Simulation summary

1. ZB indium phosphide, substitutional carbon impurity at the phosphorus site complexed with a substitutional silicon impurity at the indium site, C3v-symmetric defect, net charge 0: r2SCAN meta-GGA (remark: further local modes may be missing) bond length Si-C (at the defect, 64-site cell, one k-point) 1.895 Å, net spin moment 0 μB